{"formula": "polar Pca2_1 Hf0.5Zr0.5O2(001) slab between the Ta faces of two TaN(111) electrodes shorted together", "case": "8 cation layers thick, ordered alloy, rock-salt TaN strained to match the film, abrupt interfaces, single domain, polarization referenced to cubic fluorite, 1/2 extra H per outermost cation at the top interface, polarization pointing away from that interface", "xc": "PBEsol on r²SCAN+rVV10 geometries", "remark": "not checked against measurements; an electrode reconstructed in the reference capacitor; includes any change in the interface's reconstruction", "H incorporation energy at the interface vs. the stoichiometric interface and H2 at 0 K (uncorrected) [eV per H added]": -0.76}
{"formula": "a shorted capacitor of polar (Pca21) Hf0.5Zr0.5O2 (001) between Ti-ended TiN(111) electrodes", "case": "8 cation planes thick, ordered alloy, rock-salt TiN strained to fit the film, abrupt single-domain model, polarization counted from cubic fluorite, with 1/2 H added for each outermost cation at its top interface, polarized toward the top interface", "xc": "PBEsol on r²SCAN+rVV10 geometries", "remark": "not checked against measurements; the reference film became distorted at an interface; includes any change in the interface's reconstruction", "H incorporation energy at the interface vs. the stoichiometric interface and H2 at 0 K (uncorrected) [eV per H added]": -0.56}